Crystal & Space group & Case & Functional & Net moment [μB/atom] \\
\hline
Co10CuPd & P-6m2 & - & TM & 1.42 \\
Sr2HfNiO6 & P4/mmm & -2.25% biaxial strain in the (110) plane & DFT-PBEsol & 0.02 \\
NaAgMnTe2 & Cm & at p = 1 GPa & DFT-PBEsol & 0.00 \\
Sc2MnZn & Cmmm & 120° magnetic spiral & DFT-PBEsol & 0.00 \\
LuCu2O4 & I41/a & ε_[001] = +2%, uniaxial & DFT (r2SCAN) & 0.14 \\
MnFeSe2 & P-4m2 & ε_[001] = +3%, uniaxial & r2SCAN+D3(BJ) & 1.02 \\
VIn4 & Im-3m & - & SCAN & 0.20 \\
Pt2PdNi3 & P3m1 & - & rMS-RPBEl & 0.57 \\
cubic Laves phase EuRh2 & - & -1.2% (001) biaxial strain & DFT-PBEsol & 2.11 \\
FePb & P6/mmm & parallel spins & DFT-PBEsol & 1.10 \\
CaCuTiH6 & F-43m & - & AM05 & 0.12 \\
MnN & I4/mmm & - & DFT (r2SCAN) & 0.00 \\